compound, case, method, remark, result
amorphous InGaZnO4 of low density (5.53 g/cm³), "Ga atom (bonded to 4 O; 3.75 Å from the defect) at interstitial H (charge -1; as H on metal; nearest metals Zn at 1.8 Å, In at 1.9 Å, Ga at 2.6 Å, Zn at 2.7 Å and Ga at 3.4 Å)", r²SCAN, such values missed their lab check; a learned potential made the glass; usually not the lowest form at this charge, ⁷¹Ga NMR quadrupolar coupling parameter C_Q 12.1 MHz; electric-field-gradient (EFG) asymmetry η 0.18
amorphous oxide with a metal composition of In:Ga:Zn = 1:4:1, "Ga atom (bonded to 6 O; 2.56 Å from the defect) at an O vacancy holding two H (charge +2; as one H on metal and a hydroxyl; the missing O was bonded to 3 Ga; nearest metals Ga at 1.8 Å, Ga at 2.4 Å, Ga at 2.8 Å, Ga at 2.9 Å and Ga at 3.1 Å)", HSE06 on r2SCAN geometries, such values missed their lab check; a learned potential made the glass, ⁷¹Ga NMR quadrupolar coupling parameter C_Q -12.1 MHz
amorphous In-Ga-Zn oxide (In:Ga:Zn = 3:2:1), "Ga atom (bonded to 4 O; 3.51 Å from the defect) at interstitial H (charge -1; as H on metal; nearest metals In at 1.7 Å, In at 2.0 Å, Ga at 2.6 Å, Ga at 2.7 Å and Ga at 3.5 Å)", HSE06 on r2SCAN geometries, such values missed their lab check; a learned potential made the glass; usually not the lowest form at this charge, ⁷¹Ga NMR quadrupolar coupling parameter C_Q -21.5 MHz
amorphous gallium-zinc oxide (5:1 Ga:Zn), "Ga atom (bonded to 4 O; 2.33 Å from the defect) at interstitial H (charge -1; as a hydroxyl; nearest metals Ga at 2.3 Å, Zn at 2.8 Å, Ga at 3.0 Å, Ga at 3.1 Å and Ga at 3.1 Å)", HSE06 on r2SCAN geometries, "such values missed their lab check; a learned potential made the glass; metals trap two of the electrons, and in HSE06 such forms are almost never as stable as charge +1", ⁷¹Ga NMR quadrupolar coupling parameter C_Q 17.5 MHz